First-principles data

According to DFT-r2SCAN, BiTeO4F (C2/m, no. 12) has an avg. Bader vol. (Bi) of 16.5 Å³, an avg. Bader vol. (Te) of 13.2 Å³, an avg. Bader vol. (O) of 17.6 Å³ and an avg. Bader vol. (F) of 16.3 Å³.
At the r²SCAN+U level, Ca5Co2Nb4O18 (Pc, no. 7) shows an avg. Bader vol. (Ca) of 11.3 Å³, an avg. Bader vol. (Co) of 7.2 Å³, an avg. Bader vol. (Nb) of 8.8 Å³ and an avg. Bader vol. (O) of 12.8 Å³.
At the DFT-r2SCAN level, BaZnOSe (Cmcm, no. 63) shows an avg. Bader vol. (Ba) of 24.8 Å³, an avg. Bader vol. (Zn) of 12.1 Å³, an avg. Bader vol. (O) of 15.0 Å³ and an avg. Bader vol. (Se) of 31.9 Å³.
At the DFT-r2SCAN level, BaZn3 (P63/mmc) shows an avg. Bader vol. (Ba) of 31.3 Å³ and an avg. Bader vol. (Zn) of 23.8 Å³.
At the DFT-r2SCAN level, V6AuSn (Pm-3, no. 200) shows an avg. Bader vol. (V) of 12.6 Å³, an avg. Bader vol. (Au) of 23.3 Å³ and an avg. Bader vol. (Sn) of 22.8 Å³.
At the r²SCAN+rVV10 level, NaPb2BiCl8 (P2/m) shows an avg. Bader vol. (Na) of 9.6 Å³, an avg. Bader vol. (Pb) of 24.3 Å³, an avg. Bader vol. (Bi) of 20.4 Å³ and an avg. Bader vol. (Cl) of 34.3 Å³.
According to DFT-r2SCAN, NiGa4Al (I4/mcm, no. 140) has an avg. Bader vol. (Ni) of 16.1 Å³, an avg. Bader vol. (Ga) of 17.0 Å³ and an avg. Bader vol. (Al) of 9.1 Å³.
At the DFT-r2SCAN level, SrIn (Cmcm, no. 63) shows an avg. Bader vol. (Sr) of 23.5 Å³ and an avg. Bader vol. (In) of 47.3 Å³.
According to DFT-r2SCAN, Sc4PdAgGa2 (R-3m, no. 166) has an avg. Bader vol. (Sc) of 11.8 Å³, an avg. Bader vol. (Pd) of 26.9 Å³, an avg. Bader vol. (Ag) of 25.6 Å³ and an avg. Bader vol. (Ga) of 25.8 Å³.
According to r²SCAN+rVV10, C11H15N3O3S (P-1, no. 2) has an avg. Bader vol. (C) of 9.9 Å³, an avg. Bader vol. (H) of 5.7 Å³, an avg. Bader vol. (O) of 16.7 Å³, an avg. Bader vol. (N) of 12.9 Å³ and an avg. Bader vol. (S) of 5.7 Å³.
According to DFT-r2SCAN, CaAgAl2 (R-3m, no. 166) has an avg. Bader vol. (Ca) of 14.4 Å³, an avg. Bader vol. (Ag) of 26.5 Å³ and an avg. Bader vol. (Al) of 19.8 Å³.
According to r²SCAN+rVV10, Sr3Sn2As4 (C2/c, no. 15) has an avg. Bader vol. (Sr) of 20.8 Å³, an avg. Bader vol. (Sn) of 24.8 Å³ and an avg. Bader vol. (As) of 39.3 Å³.
At the DFT-r2SCAN level, La3Fe2Pd2Ge4 (Immm) shows an avg. Bader vol. (La) of 21.9 Å³, an avg. Bader vol. (Fe) of 14.7 Å³, an avg. Bader vol. (Pd) of 23.4 Å³ and an avg. Bader vol. (Ge) of 22.0 Å³.
According to r²SCAN+rVV10, C6H8Cl2N4O8 (P21/c, no. 14) has an avg. Bader vol. (C) of 10.2 Å³, an avg. Bader vol. (H) of 3.5 Å³, an avg. Bader vol. (O) of 15.9 Å³, an avg. Bader vol. (N) of 11.7 Å³ and an avg. Bader vol. (Cl) of 5.4 Å³.
According to DFT-r2SCAN, Na4Pd(PO4)2 (C2/m, no. 12) has an avg. Bader vol. (Na) of 8.5 Å³, an avg. Bader vol. (Pd) of 20.5 Å³, an avg. Bader vol. (P) of 2.9 Å³ and an avg. Bader vol. (O) of 16.6 Å³.
According to DFT-r2SCAN, Sc6O5 (C2/m, no. 12) has an avg. Bader vol. (Sc) of 11.9 Å³ and an avg. Bader vol. (O) of 12.3 Å³.
According to r²SCAN+rVV10, Cs2Hg2ThI6 (C2/m, no. 12) has an avg. Bader vol. (Cs) of 42.5 Å³, an avg. Bader vol. (Hg) of 42.6 Å³, an avg. Bader vol. (Th) of 23.1 Å³ and an avg. Bader vol. (I) of 51.6 Å³.
According to r²SCAN+U, La4Mo2O11 (P42/n, no. 86) has an avg. Bader vol. (La) of 18.1 Å³, an avg. Bader vol. (Mo) of 9.2 Å³ and an avg. Bader vol. (O) of 13.5 Å³.
According to r²SCAN+rVV10, magnesium trifluoromethanesulfonate (R-3, no. 148) has an avg. Bader vol. (Mg) of 4.6 Å³, an avg. Bader vol. (C) of 3.2 Å³, an avg. Bader vol. (S) of 4.8 Å³, an avg. Bader vol. (O) of 16.1 Å³ and an avg. Bader vol. (F) of 15.6 Å³.
According to DFT-r2SCAN, Rb4P2O7 (P63/mmc) has an avg. Bader vol. (Rb) of 26.1 Å³, an avg. Bader vol. (P) of 2.9 Å³ and an avg. Bader vol. (O) of 18.1 Å³.
At the DFT-r2SCAN level, Sc6CoPt5 (Cmmm) shows an avg. Bader vol. (Sc) of 10.2 Å³, an avg. Bader vol. (Co) of 18.8 Å³ and an avg. Bader vol. (Pt) of 25.9 Å³.
At the DFT-r2SCAN level, La3Cu2Al3 (Cmcm, no. 63) shows an avg. Bader vol. (La) of 25.0 Å³, an avg. Bader vol. (Cu) of 22.7 Å³ and an avg. Bader vol. (Al) of 21.3 Å³.
At the DFT-r2SCAN level, ZrPdAl2 (P4/mmm) shows an avg. Bader vol. (Zr) of 17.4 Å³, an avg. Bader vol. (Pd) of 23.3 Å³ and an avg. Bader vol. (Al) of 12.8 Å³.
At the DFT-r2SCAN level, Ni6Pt12Cu (R-3, no. 148) shows an avg. Bader vol. (Ni) of 10.1 Å³, an avg. Bader vol. (Pt) of 16.1 Å³ and an avg. Bader vol. (Cu) of 9.9 Å³.